- InGaZnO4 with an amorphous structure, In atom (neighbours O at 2.10, 2.11, 2.13, 2.16 and 2.35 Å; nearest metal Ga at 3.27 Å; 2.56 Å from the defect) at an O vacancy (charge +2; the missing O was bonded to 3 In and 1 Ga; nearest metals In at 2.2 Å, Ga at 2.4 Å, In at 2.4 Å, In at 2.6 Å and Ga at 3.4 Å): HSE06 on r²SCAN geometries (remark: such values missed their lab check, which had only other elements; a learned potential made the glass) ¹¹⁵In quadrupolar coupling constant C_Q -148 MHz, asymmetry η_Q of the quadrupole coupling tensor 0.23